Within PBEsol ΔSCF on r2SCAN+rVV10 geometries, a Ni atom (in C10H9Ni; bonded to 4 C, and to 4 Mo of the surface) of reacted NiCp2 (split into C10H9Ni (on Mo) and H (on Mo)) on bare Mo(110) (coverage 0.89 per nm²) (remark: its lab check passed, but had no case like this; its calibration, in a metal, may not carry over; other products may be lower; less sure for a transition metal in a compound) is found to have a binding energy of the Ni 2p3/2 photoemission line (zero at the Fermi level, calibrated using one measured line) of 853.21 eV.
A Ni atom (in C3NiO3; bonded to 3 C, and to O of the surface) of the adsorbed product of the step Ni(CO)4 → Ni(CO)3* + CO on surface-hydroxylated m-HfO$_{2}$($\bar{1}$11) (2.3 OH_t and 2.3 OH_br per nm²) (adsorbate coverage of 0.76 per nm²) was studied in HSE06 ΔSCF on r2SCAN+rVV10 geometries (remark: its lab check passed, but had no case like this; its calibration, in a metal, may not carry over; the product may have lower forms; less sure for a transition metal in a compound), where its E$_{B}$(Ni 2p3/2) (adsorbate-free surface E$_{vac}$ = 0, calibrated to one experimental line) equals 859.87 eV.